DFT results

At the r2SCAN+rVV10 level, (1,3-cyclohexadiene)(methylcyclopentadienyl)iridium adsorbed on bare Cu(111) (non-dissociative adsorption, θ = 0.67 nm⁻²) (remark: partly dissociated, with a bond stretched by over 18%) shows a shortest bond from adsorbate Ir to surface Cu of 2.45 Å, a shortest bond from adsorbate C to surface Cu of 2.27 Å, a largest change in Ir-C bond length on adsorption of 2.012 Å, a largest change in C-C bond length on adsorption of -0.044 Å and a largest change in C-H bond length on adsorption of 0.015 Å.